Simulation summary

GGA-PBEsol predicts that MgCdPbZnTe₄ in #8 (1 + 1 superlattice) has a calculated band gap of 1.34 eV.